{"compound": "NaLa", "space_group": "P-3m1", "method": "DFT (r2SCAN)", "particle elongation (Gibbs–Wulff construction)": 1, "flatness of the crystal's equilibrium form": 2.27, "Wulff area fraction of the main facet family [%]": 52, "sphericity of the Wulff shape": 0.80, "area fraction of {0001} facets in the Wulff shape [%]": 52}
{"compound": "Mg8Os3SnH18", "space_group": "Pm-3m", "method": "DFT (r2SCAN)", "calculated band gap [eV]": 2.4}
{"compound": "Rh3PbB", "space_group": "Pm-3m", "system": "compare: mixture", "method": "RPBE against the same mixture", "RPBE reaction energy for formation from the competing phases [meV atom⁻¹]": 38}
{"compound": "IrPtSi3", "space_group": "Pnma", "method": "DFT (r2SCAN)", "cell volume per atom [Å³ per atom]": 15}
{"compound": "ThNiAl", "space_group": "P-62m", "method": "DFT (r2SCAN)", "formation energy from the elements [eV/atom]": -0.6}
{"compound": "BaTaAsO5", "space_group": "Pnma", "method": "DFT (r2SCAN)", "calculated band gap [eV]": 3.0}
{"compound": "ErNi2Si2", "space_group": "I4/mmm", "system": "interstitial hydrogen atom", "method": "DFT (r2SCAN)", "remark": "4f moments left out", "interstitial hydrogen binding energy [eV]": -0.34, "V(host + one H atom) − V(host) [Å3]": 2.2, "change in total magnetization of the cell upon insertion of one H atom [Bohr magnetons]": 0.00}
{"compound": "Pt3B", "space_group": "Cmcm", "system": "spin-restricted", "method": "r2SCAN+rVV10", "formation energy from the elements [eV/atom]": -0.2}
{"compound": "hexagonal PtPb", "method": "r2SCAN+rVV10", "volumetric mass density [g/cm^3]": 15.22, "E_compound − E_competing phases [meV atom⁻¹]": -62, "cohesive energy [eV/atom]": 4.90, "DOS at the Fermi level [per eV per atom]": 0.45}
{"compound": "PtBe", "space_group": "P63/mmc", "system": "(0001) surface", "method": "DFT (PBE)", "γ_surf [J m-2]": 1.8}
{"compound": "BaB4O7", "space_group": "P21212", "method": "DFT (r2SCAN)", "calculated minimum direct band gap [eV]": 7.96}
{"compound": "Ba2(O2)Cl2", "space_group": "C2/m", "method": "vdW-DF-cx", "cell volume per atom [Å³ per atom]": 24}